DFT results

scission of chemisorbed Ta(CH2) into adsorbed Ta and adsorbed CH2 on Si-terminated TaSi2(10-12) by harmonic transition-state theory on RPBE//rev-vdW-DF2 (remark: the surface itself rearranges; the barrier may be too low, as DFT didn't follow the whole path) -> log10 of the site-normalized backward rate constant in s⁻¹ at unit coverages, 300 °C 6.1
*SiCl3F → *SiCl3 + *F on C54-TiSi2(111) (Si-terminated) by harmonic transition-state theory on RPBE//rev-vdW-DF2 (remark: DFT didn't follow the whole path) -> log10 of the site-normalized backward rate constant in s⁻¹ at unit coverages, 300 °C 2.5, base-10 logarithm of the reactive sticking coefficient at 300 °C -14.9